HSE06 gives Gd substituting for Zr (Gd(Zr)) in AlB2-type ZrB2 (1 in 8) a density of states N(E) averaged over approximately EF ± 0.4 eV of 0.092 states/eV per atom, a spin polarization near the Fermi level of -4.93 %, a total spin magnetic moment of the cell of 7.122 μB and a largest atomic spin magnetic moment of 6.959 μB. HSE06 predicts that RhPdO2 delafossite has a density of states N(E) averaged over approximately EF ± 0.4 eV of 0.101 states/eV per atom. r2SCAN+SOC predicts that W substituting for Pd (W(Pd)) in TaPd [P4/nmm] (6.25% W) has a density of states N(E) averaged over approximately EF ± 0.4 eV of 0.563 states/eV per atom. LDA predicts that NbWSSe3 [Pmn21] has a density of states N(E) averaged over approximately EF ± 0.4 eV of 0.447 states/eV per atom. PBEsol+D3(BJ) gives Mg5Ga2 [C2/c] a density of states N(E) averaged over approximately EF ± 0.4 eV of 0.335 states/eV per atom. r²SCAN predicts that Ta5W2CN6 [P3m1] has a density of states N(E) averaged over approximately EF ± 0.4 eV of 0.286 states/eV per atom. HSE12 predicts that a neutral Ni vacancy (V(Ni)) in CaPdNi2 [R-3m] (36-atom cell) has a density of states N(E) averaged over approximately EF ± 0.4 eV of 0.210 states/eV per atom, a spin polarization near the Fermi level of -5.88 %, a total spin magnetic moment of the cell of 12.05 μB and a largest atomic spin magnetic moment of 0.988 μB. HSE06 gives Sr2CoO2Cl2 [I4/mmm] a density of states N(E) averaged over approximately EF ± 0.4 eV of 0.000 states/eV per atom and a largest atomic spin magnetic moment of 2.637 μB. AM05 gives O substituting for C in Nb2C [P-3m1] (1 in 9) a density of states N(E) averaged over approximately EF ± 0.4 eV of 0.467 states/eV per atom. BEEF-vdW gives F substituting for S (F(S)) in 2H-NbS2 (1 in 16) (remark: doubtful: the cells may differ in a second way, such as a distortion that only some of them made, so their differences needn't come from the stated change) a density of states N(E) averaged over approximately EF ± 0.4 eV of 0.627 states/eV per atom. HSE06 predicts that a neutral F interstitial defect (F(i)) in In2AlSb3 [Pmmn] (24-atom cell) has a density of states N(E) averaged over approximately EF ± 0.4 eV of 0.282 states/eV per atom. r²SCAN gives a neutral Hf vacancy (V(Hf)) in Ba2HfMoO6 [Fm-3m] (40-atom cell) (remark: doubtful) a density of states N(E) averaged over approximately EF ± 0.4 eV of 0.130 states/eV per atom, a spin polarization near the Fermi level of 79.75 %, a total spin magnetic moment of the cell of 3.999 μB and a largest atomic spin magnetic moment of 0.884 μB. HSE06 predicts that Ga substituting for Nb (Ga(Nb)) (4-fold site) in Nb3Si2 [P4/mbm] (1 in 18) has a density of states N(E) averaged over approximately EF ± 0.4 eV of 0.385 states/eV per atom. LDA gives SnSTe [P21/m] a density of states N(E) averaged over approximately EF ± 0.4 eV of 0.307 states/eV per atom. GGA-PBEsol gives Mn substituting for Mo (Mn(Mo)) in MoAl5 [P6322] (25% Mn) a density of states N(E) averaged over approximately EF ± 0.4 eV of 0.234 states/eV per atom. GGA-PBEsol predicts that a neutral Sn vacancy (V(Sn)) in Ag6SnSb [P4/mmm] (32-atom cell) has a density of states N(E) averaged over approximately EF ± 0.4 eV of 0.292 states/eV per atom. r2SCAN+SOC predicts that TiAs (001) [P213] (10.0 Å film) has a density of states N(E) averaged over approximately EF ± 0.4 eV of 0.589 states/eV per atom. r²SCAN gives a neutral In-on-Y antisite (In(Y)) in Y2Zn2In [P4/mbm] (30-atom cell) a density of states N(E) averaged over approximately EF ± 0.4 eV of 0.619 states/eV per atom. HSE06 predicts that a neutral He interstitial defect (He(i)) in Ba5LaO6 [C2/m] (36-atom cell) has a density of states N(E) averaged over approximately EF ± 0.4 eV of 0.173 states/eV per atom. GGA-PBEsol predicts that La2Ir4Sn3Sb [C222] has a density of states N(E) averaged over approximately EF ± 0.4 eV of 0.513 states/eV per atom. r2SCAN+rVV10 predicts that Ag substituting for Mo in TiTa2Mo6 [P-31m] (1 in 18) has a density of states N(E) averaged over approximately EF ± 0.4 eV of 0.710 states/eV per atom. GGA-PBEsol gives a neutral Mg vacancy (Vac(Mg)) (4-fold site) in MgV2O4 [R3m] (28-atom cell) a density of states N(E) averaged over approximately EF ± 0.4 eV of 0.593 states/eV per atom, a spin polarization near the Fermi level of 81.08 %, a total spin magnetic moment of the cell of 13.98 μB and a largest atomic spin magnetic moment of 1.534 μB. HSEsol gives Pt3B2 [R-3c] a density of states N(E) averaged over approximately EF ± 0.4 eV of 0.115 states/eV per atom. r2SCAN+SOC gives Zr substituting for Ti (Zr(Ti)) in TiMo2Al8 [Cm] (1 in 5) a density of states N(E) averaged over approximately EF ± 0.4 eV of 0.399 states/eV per atom.